Calculations on Er(Si) in 3C-SiC (charge-neutral, 1 unpaired spin) with DFT-r2SCAN yield an Er off-site displacement Δr of 0.15 Å.